{"compound": "HfTi2GeC4", "space_group": "P3m1", "method": "r2SCAN", "D_calc [g/cc]": 6.095, "mean nearest-neighbour (NN) spacing [Å]": 2.025, "cell parameter a [Å]": 3.412, "unit-cell parameter c [Å]": 10.67, "average Ge-site bond length (4 nearest neighbors) [Å]": 2.034}
{"compound": "AlGeSe", "space_group": "R3̄m, no. 166", "method": "rev-vdW-DF2", "D_calc [g/cc]": 4.021, "mean nearest-neighbour (NN) spacing [Å]": 2.456, "cell parameter a [Å]": 3.884, "unit-cell parameter c [Å]": 33.86, "average Se-site bond length (3 nearest neighbors) [Å]": 2.495}
{"compound": "Mn2GaB6", "space_group": "R-3m", "method": "r2SCAN", "D_calc [g/cc]": 5.140, "mean nearest-neighbour (NN) spacing [Å]": 1.959, "cell parameter a [Å]": 5.212, "unit-cell parameter c [Å]": 10.07, "average Mn-site bond length (12 nearest neighbors) [Å]": 2.415}
{"compound": "MgCd4SeS4", "space_group": "I-4", "method": "HSE06", "D_calc [g/cc]": 4.430, "mean nearest-neighbour (NN) spacing [Å]": 2.514, "cell parameter a [Å]": 9.310, "unit-cell parameter c [Å]": 5.891, "mean S–neighbor distance (4 nearest neighbors) [Å]": 2.529, "mean Se–neighbor distance (4 nearest neighbors) [Å]": 2.645}
{"compound": "LuAgO", "space_group": "P4/nmm, no. 129", "method": "r2SCAN", "D_calc [g/cc]": 9.528, "mean nearest-neighbour (NN) spacing [Å]": 2.389, "cell parameter a [Å]": 3.779, "unit-cell parameter c [Å]": 7.294, "average Lu-site bond length (4 nearest neighbors) [Å]": 2.173}
{"compound": "Nb₃Cu₂", "space_group": "I4/mmm, no. 139", "method": "r2SCAN", "D_calc [g/cc]": 8.615, "mean nearest-neighbour (NN) spacing [Å]": 2.679, "cell parameter a [Å]": 3.285, "unit-cell parameter c [Å]": 14.49, "average Nb-site bond length (14 nearest neighbors) [Å]": 2.946}
{"compound": "Cs₂LiSbCl₆", "space_group": "Fm3̄m, no. 225", "method": "HSE06", "D_calc [g/cc]": 3.411, "mean nearest-neighbour (NN) spacing [Å]": 2.860, "cell parameter a [Å]": 10.57, "average Sb-site bond length (6 nearest neighbors) [Å]": 2.648}
{"compound": "HfCr₂SiC₄", "space_group": "P3m1, no. 156", "method": "r2SCAN", "D_calc [g/cc]": 6.468, "mean nearest-neighbour (NN) spacing [Å]": 1.928, "cell parameter a [Å]": 3.261, "unit-cell parameter c [Å]": 9.996, "average Hf-site bond length (4 nearest neighbors) [Å]": 2.121}
{"compound": "Heusler FeCo₂Ge", "space_group": "Fm3̄m, no. 225", "system": "-1.2% uniaxial strain along [110]", "method": "r2SCAN", "D_calc [g/cc]": 8.864, "mean nearest-neighbour (NN) spacing [Å]": 2.456, "shortest Ge nearest-neighbour distance [Å]": 2.455, "first-shell Ge bond distance (max.) [Å]": 2.476, "strain averaged over the two transverse directions [%]": 0.361}
{"compound": "LuAlNb₂O₈", "space_group": "Cm, no. 8", "method": "r2SCAN", "D_calc [g/cc]": 5.354, "mean nearest-neighbour (NN) spacing [Å]": 1.911, "cell parameter a [Å]": 12.73, "unit-cell parameter b [Å]": 3.864, "unit-cell parameter c [Å]": 6.792, "conventional unit-cell parameter β [deg]": 106.7}
{"compound": "ordered Mg₀.₂Zn₀.₈Se₀.₄S₀.₂Te₀.₄", "space_group": "Cm, no. 8", "method": "HSE06", "D_calc [g/cc]": 4.786, "mean nearest-neighbour (NN) spacing [Å]": 2.474, "cell parameter a [Å]": 13.78, "unit-cell parameter b [Å]": 4.160, "unit-cell parameter c [Å]": 10.20, "conventional unit-cell parameter β [deg]": 119.8}
{"compound": "ReMo₃S₄Se₂Te₂", "space_group": "P3m1, no. 156", "method": "rVV10", "D_calc [g/cc]": 6.637, "mean nearest-neighbour (NN) spacing [Å]": 2.551, "cell parameter a [Å]": 3.369, "unit-cell parameter c [Å]": 25.84, "average Re-site bond length (6 nearest neighbors) [Å]": 2.429}
{"compound": "ordered AsSeI₀.₇₅Br₀.₂₅", "space_group": "Cm, no. 8", "method": "r2SCAN+D3(BJ)", "D_calc [g/cc]": 5.030, "mean nearest-neighbour (NN) spacing [Å]": 2.630, "cell parameter a [Å]": 13.44, "unit-cell parameter b [Å]": 7.753, "unit-cell parameter c [Å]": 9.380, "conventional unit-cell parameter β [deg]": 133.4}
{"compound": "Heusler TaNi₂Al", "system": "-0.5% biaxial strain in the (001) plane", "method": "r2SCAN", "D_calc [g/cc]": 10.36, "mean nearest-neighbour (NN) spacing [Å]": 2.568, "shortest Al nearest-neighbour distance [Å]": 2.568, "first-shell Al bond distance (max.) [Å]": 2.568, "strain perpendicular to the (001) plane [%]": 0.771}
{"compound": "Ca3Al2Te6", "space_group": "R3", "method": "r2SCAN", "D_calc [g/cc]": 3.691, "mean nearest-neighbour (NN) spacing [Å]": 2.741, "cell parameter a [Å]": 8.665, "unit-cell parameter c [Å]": 19.51, "average Ca-site bond length (4 nearest neighbors) [Å]": 3.049}
{"compound": "GaOF", "space_group": "R3m, no. 160", "system": "at 6 GPa", "method": "HSE06+D3", "D_calc [g/cc]": 5.511, "mean nearest-neighbour (NN) spacing [Å]": 1.939, "average O-site bond length (3 nearest neighbors) [Å]": 1.852}